Computed values

At the r2SCAN level, Ti2Ni9Si (P4/mmm) shows a mean atoms-in-molecules (AIM) charge on Ti of 1.46 e, a mean atoms-in-molecules (AIM) charge on Ni of -0.37 e and a mean atoms-in-molecules (AIM) charge on Si of 0.41 e.
According to r2SCAN, MoCrC (P21/c) has a mean atoms-in-molecules (AIM) charge on Mo of 0.77 e, a mean atoms-in-molecules (AIM) charge on Cr of 0.88 e and a mean atoms-in-molecules (AIM) charge on C of -1.65 e.
According to r²SCAN+rVV10, Na3La2CeS6 (C2/m, no. 12) has a mean atoms-in-molecules (AIM) charge on Na of 0.86 e, a mean atoms-in-molecules (AIM) charge on La of 1.91 e, a mean atoms-in-molecules (AIM) charge on Ce of 1.87 e and a mean atoms-in-molecules (AIM) charge on S of -1.38 e.
According to r2SCAN, Sr6Y2Al4O15 (C2, no. 5) has a mean atoms-in-molecules (AIM) charge on Sr of 1.61 e, a mean atoms-in-molecules (AIM) charge on Y of 2.21 e, a mean atoms-in-molecules (AIM) charge on Al of 2.54 e and a mean atoms-in-molecules (AIM) charge on O of -1.62 e.
At the r2SCAN level, ScAgIn (P63/mmc, no. 194) shows a mean atoms-in-molecules (AIM) charge on Sc of 1.44 e, a mean atoms-in-molecules (AIM) charge on Ag of -0.98 e and a mean atoms-in-molecules (AIM) charge on In of -0.46 e.
At the r²SCAN+U level, MgMnF5 (P21/c) shows a mean atoms-in-molecules (AIM) charge on Mg of 1.81 e, a mean atoms-in-molecules (AIM) charge on Mn of 2.07 e and a mean atoms-in-molecules (AIM) charge on F of -0.78 e.
According to r2SCAN, Mg5PtZn4 (P4/mmm, no. 123) has a mean atoms-in-molecules (AIM) charge on Mg of 1.56 e, a mean atoms-in-molecules (AIM) charge on Pt of -2.09 e and a mean atoms-in-molecules (AIM) charge on Zn of -1.43 e.
According to r²SCAN+U, Mn2PaF11 (C2/c, no. 15) has a mean atoms-in-molecules (AIM) charge on Mn of 2.07 e, a mean atoms-in-molecules (AIM) charge on Pa of 3.35 e and a mean atoms-in-molecules (AIM) charge on F of -0.68 e.
According to r2SCAN, Y3Zn4Sn4 (Immm) has a mean atoms-in-molecules (AIM) charge on Y of 1.60 e, a mean atoms-in-molecules (AIM) charge on Zn of -0.27 e and a mean atoms-in-molecules (AIM) charge on Sn of -0.93 e.
According to r2SCAN, LaPtAl2Si (I4mm, no. 107) has a mean atoms-in-molecules (AIM) charge on La of 1.50 e, a mean atoms-in-molecules (AIM) charge on Pt of -3.35 e, a mean atoms-in-molecules (AIM) charge on Al of 1.66 e and a mean atoms-in-molecules (AIM) charge on Si of -1.48 e.
At the r²SCAN+rVV10 level, C13H13BrO3S (P-1, no. 2) shows a mean atoms-in-molecules (AIM) charge on C of 0.18 e, a mean atoms-in-molecules (AIM) charge on H of 0.10 e, a mean atoms-in-molecules (AIM) charge on O of -1.21 e, a mean atoms-in-molecules (AIM) charge on S of 0.08 e and a mean atoms-in-molecules (AIM) charge on Br of -0.10 e.
At the r²SCAN+rVV10 level, C24H32N2NiO10 (P-1, no. 2) shows a mean atoms-in-molecules (AIM) charge on N of -1.29 e, a mean atoms-in-molecules (AIM) charge on H of 0.24 e, a mean atoms-in-molecules (AIM) charge on Ni of 1.33 e, a mean atoms-in-molecules (AIM) charge on C of 0.26 e and a mean atoms-in-molecules (AIM) charge on O of -1.25 e.
According to r²SCAN+U, Sr2La2Cu3FeO10 (Pbam, no. 55) has a mean atoms-in-molecules (AIM) charge on Sr of 1.61 e, a mean atoms-in-molecules (AIM) charge on La of 2.15 e, a mean atoms-in-molecules (AIM) charge on Cu of 1.07 e, a mean atoms-in-molecules (AIM) charge on Fe of 1.89 e and a mean atoms-in-molecules (AIM) charge on O of -1.26 e.
According to r2SCAN, Y5Zn2Sb (I4/mcm, no. 140) has a mean atoms-in-molecules (AIM) charge on Y of 1.33 e, a mean atoms-in-molecules (AIM) charge on Zn of -2.08 e and a mean atoms-in-molecules (AIM) charge on Sb of -2.19 e.
According to r2SCAN, KMg2Cl5 (Cmcm, no. 63) has a mean atoms-in-molecules (AIM) charge on K of 0.87 e, a mean atoms-in-molecules (AIM) charge on Mg of 1.75 e and a mean atoms-in-molecules (AIM) charge on Cl of -0.87 e.
At the r2SCAN level, half-Heusler TaIrSn shows a mean atoms-in-molecules (AIM) charge on Ta of 1.50 e, a mean atoms-in-molecules (AIM) charge on Ir of -1.91 e and a mean atoms-in-molecules (AIM) charge on Sn of 0.40 e.
At the r2SCAN level, ScBe5 (P6/mmm, no. 191) shows a mean atoms-in-molecules (AIM) charge on Sc of 1.51 e and a mean atoms-in-molecules (AIM) charge on Be of -0.30 e.
According to r²SCAN+rVV10, C15H13N3 (P-1, no. 2) has a mean atoms-in-molecules (AIM) charge on C of 0.20 e, a mean atoms-in-molecules (AIM) charge on H of 0.06 e and a mean atoms-in-molecules (AIM) charge on N of -1.29 e.
According to r2SCAN, Cr4Rh4Ir5 (I4/m) has a mean atoms-in-molecules (AIM) charge on Cr of 1.00 e, a mean atoms-in-molecules (AIM) charge on Rh of -0.31 e and a mean atoms-in-molecules (AIM) charge on Ir of -0.55 e.
At the r2SCAN level, V3Ni7 (C2/m) shows a mean atoms-in-molecules (AIM) charge on V of 1.04 e and a mean atoms-in-molecules (AIM) charge on Ni of -0.45 e.
At the r2SCAN level, SrIn3Ga2 (Immm, no. 71) shows a mean atoms-in-molecules (AIM) charge on Sr of 1.32 e, a mean atoms-in-molecules (AIM) charge on In of -0.12 e and a mean atoms-in-molecules (AIM) charge on Ga of -0.48 e.
At the r²SCAN+rVV10 level, Ac6MnGe2S14 (P3, no. 143) shows a mean atoms-in-molecules (AIM) charge on Mn of 1.23 e, a mean atoms-in-molecules (AIM) charge on Ac of 2.10 e, a mean atoms-in-molecules (AIM) charge on Ge of 1.45 e and a mean atoms-in-molecules (AIM) charge on S of -1.19 e.
According to r2SCAN, Hf4ZrC5 (I4/m, no. 87) has a mean atoms-in-molecules (AIM) charge on Hf of 2.06 e, a mean atoms-in-molecules (AIM) charge on Zr of 2.01 e and a mean atoms-in-molecules (AIM) charge on C of -2.05 e.
At the r2SCAN level, Ba3Ga3NbSi2O14 (P321) shows a mean atoms-in-molecules (AIM) charge on Ba of 1.66 e, a mean atoms-in-molecules (AIM) charge on Ga of 1.98 e, a mean atoms-in-molecules (AIM) charge on Nb of 2.92 e, a mean atoms-in-molecules (AIM) charge on Si of 3.30 e and a mean atoms-in-molecules (AIM) charge on O of -1.46 e.